Calculated properties

## ZrNbAlC (space group P$\bar{6}$m2)
DFT-PBEsol results
E$_{form}$: -0.65 eV per atom

## Ti2AlC MAX phase (space group P63/mmc)
DFT (LDA) results
V/N: 13.3 Å³ per atom

## Ti$_6$In$_2$C (space group P4/mmm)
MACE-MPA-0 (machine-learned potential) results
softest optical mode frequency at q = 0 (negative if unstable): 89.51 cm-1

## ordered Ba$_{0.75}$Sr$_{0.25}$InN (space group I4mm)
PET-OMAD-S (machine-learned potential) results
aggregate shear-wave velocity V$_S$: 1.464 km/s
elastic Debye temperature θ$_D$: 174.1 K

## Zr$_2$HfNbSe$_8$ (space group C2/m)
rVV10 results
V/N: 25.0 Å³ per atom

## Zn$_2$OS (space group Pmmn)
DFT (r2SCAN) results
hole effective mass (harmonic mean over directions): 0.593 mₑ
maximum zone-centre vibrational frequency of the computational cell: 532.0 cm-1

## ZrHf$_2$Se$_4$Te$_2$ (space group P3m1)
optB88-vdW results
density of states N(E) averaged over approximately E$_F$ ± 0.2 eV: 0.198 states/eV per atom

## K$_2$CaGe$_2$S$_4$ (space group C2/m)
DFT (r2SCAN) results
remark: doubtful
average high-frequency dielectric constant: 6.104
directionally averaged long-wavelength refractive index: 2.471